Task: estimate the r2SCAN+rVV10 result for a surface Ir atom (bonded to 9 Ir, and to N of the adsorbate; 1.2 Å below the adsorbate-free surface's top heavy atom) beside intact adsorbed NH on Ir(111) with one fcc-bound O atom per four top-layer Ir atoms (2×2 periodicity) (coverage = 0.98/nm2).
Answer: d_min(Ir–Ir) 2.69 angstrom, longest Ir–Ir bond length 2.78 angstrom and Ir(surface)-N(adsorbate) bond distance 1.99 angstrom